La2GaSbTe6 (Cm) was studied in rVV10, where its volume equals 37.3 Å³ per atom.